First-principles data

Task: estimate the r²SCAN result for a (211)-oriented cubic Cu₃Sb₄Tb₃ surface (I-43d, No. 220) (terminated by Cu over Sb, from the bulk band edges) (remark: 4f levels left out).
Answer: ionization potential 5.08 eV

Task: estimate the r²SCAN result for a neutral N vacancy in Hf2(CN2)N2 (P-3m1) (site 2c at 0 0 0.15, N-rich).
Answer: unrelaxed E_form 4.21 eV

Q: What does r2SCAN with HSE06 band edges give for a Li-on-Nb antisite (Li_Nb) in monoclinic Li₃NbO₄ (P2/c, No. 13)?
A: The zero-phonon energy for hole capture at a centre of charge -3 is 2.80 eV, the relaxation energy for hole capture in charge state -3 is 2.17 eV, the mean phonon energy of the q → q + 1 hole-capture transition with q = -3 is 14 meV, the Huang–Rhys factor S (lower bound, hole capture, q = -3) is 159.8 and the classical barrier ΔE_b for non-radiative hole capture in the -3 charge state is 0.05 eV.

Task: estimate the r²SCAN result for a (02-21)-oriented rhombohedral Rh₃Se₈ surface (R-3, No. 148) (terminated by 3 Se over Se).
Answer: mean tensile surface stress (τ_11 + τ_22)/2 1.6 N/m

Task: estimate the r²SCAN result for the As vacancy next to a H interstitial defect (V_As–Hᵢ) in zincblende AlAs.
Answer: (2+/0) defect level above the top of the valence band 0.67 eV, (0/-) defect level above the top of the valence band 1.55 eV and (-/2-) defect level above the top of the valence band 1.70 eV

Task: estimate the HSE result for PaHSe2 (R3m).
Answer: calculated monolayer energy gap 2.29 eV

Q: What does r2SCAN with HSE06 band edges give for the Al vacancy (V_Al) in hexagonal Al₄C₄Si (P6₃mc, No. 186) (2b site at fractional coordinates 1/3, 2/3, 0.3, optimal growth conditions for forming this defect) (remark: further charges may be stable)?
A: The defect formation energy E^f for a mid-gap Fermi level is 2.91 eV.

Q: What does r2SCAN with HSE06 band edges give for a substitutional N impurity at the Sb site (N_Sb) in half-Heusler RhSbZr (growth conditions giving the lowest defect formation energy)?
A: The defect formation energy E^f for a mid-gap Fermi level is 5.72 eV.